{"compound": "NbTe2", "space_group": "P-6m2, No. 187", "system": "ultrathin sheet, 2-layer stack", "method": "HSEsol", "density of states within about 0.2 eV of the Fermi level [states/eV per atom]": 0.794}
{"compound": "Rh5Al", "space_group": "Cmmm", "method": "PBEsol", "density of states within about 0.2 eV of the Fermi level [states/eV per atom]": 1.132}
{"compound": "ScCoNiGe2", "space_group": "I-4m2, No. 119", "method": "HSE06", "density of states within about 0.2 eV of the Fermi level [states/eV per atom]": 0.312, "spin polarisation near the Fermi level [%]": 8.26, "largest spin moment on one atom [μB]": 1.583}
{"compound": "TiNbSe", "space_group": "P4/nmm, No. 129", "system": "ultrathin sheet, layer number N = 1", "method": "r2SCAN+rVV10", "density of states within about 0.2 eV of the Fermi level [states/eV per atom]": 0.573}
{"compound": "(11-20) IrAg2CuAl4 surface", "space_group": "P3m1, No. 156", "system": "thickness t = 10.5 Å", "method": "r2SCAN-L", "remark": "doubtful: the cells may differ in a second way, such as a distortion that only some of them made, so their differences needn't come from the stated change", "density of states within about 0.2 eV of the Fermi level [states/eV per atom]": 0.351}
{"compound": "BaSr2Ga2Si2", "space_group": "Immm", "system": "(010) surface, 12.1 Å film", "method": "HSE12s", "density of states within about 0.2 eV of the Fermi level [states/eV per atom]": 0.417}
{"compound": "BaPb3", "system": "slab model of the (0001) surface, thickness t ≈ 14 Å", "method": "HISS", "density of states within about 0.2 eV of the Fermi level [states/eV per atom]": 0.348}
{"compound": "(001) YCo2In surface", "space_group": "Pmma, No. 51", "system": "thickness t = 14.1 Å", "method": "HSE06", "density of states within about 0.2 eV of the Fermi level [states/eV per atom]": 0.347, "spin polarisation near the Fermi level [%]": 28.17, "largest spin moment on one atom [μB]": 2.086}
{"compound": "(0001) IrRh3Cu3 surface", "space_group": "P6_3/m, No. 176", "system": "thickness t = 6.5 Å", "method": "r2SCAN+SOC", "density of states within about 0.2 eV of the Fermi level [states/eV per atom]": 1.070}
{"compound": "(100) LaRhNiAl2 surface", "space_group": "P4/nmm, No. 129", "system": "thickness t = 8.5 Å", "method": "r²SCAN", "density of states within about 0.2 eV of the Fermi level [states/eV per atom]": 0.739}
{"compound": "(110) VHfTaC3 surface", "space_group": "I4mm, No. 107", "system": "thickness t = 8.8 Å", "method": "HSE03", "density of states within about 0.2 eV of the Fermi level [states/eV per atom]": 0.321}
{"compound": "Pd3Te2", "system": "slab model of the (010) surface, around 11 angstroms thick, outermost tellurium swapped out for sulfur", "method": "PBEsol", "remark": "doubtful", "density of states within about 0.2 eV of the Fermi level [states/eV per atom]": 0.508}
{"compound": "(110) ordered Ag2Te0.5Se2.5 surface", "space_group": "I4/m, No. 87", "system": "thickness t = 12.3 Å", "method": "r2SCAN+SOC", "density of states within about 0.2 eV of the Fermi level [states/eV per atom]": 0.487}
{"compound": "(100) MgLaAgSi2 surface", "space_group": "I-4m2, No. 119", "system": "thickness t = 8.5 Å", "method": "TM", "density of states within about 0.2 eV of the Fermi level [states/eV per atom]": 0.598}
{"compound": "WCo3", "space_group": "Pmmn", "system": "(100) surface, 6.1 Å film", "method": "r²SCAN", "density of states within about 0.2 eV of the Fermi level [states/eV per atom]": 0.766, "spin polarisation near the Fermi level [%]": -29.23, "largest spin moment on one atom [μB]": 1.435}
{"compound": "(110) Ta4Mn surface", "space_group": "I4/m, No. 87", "system": "thickness t = 15.3 Å", "method": "r2SCAN+rVV10", "density of states within about 0.2 eV of the Fermi level [states/eV per atom]": 0.789}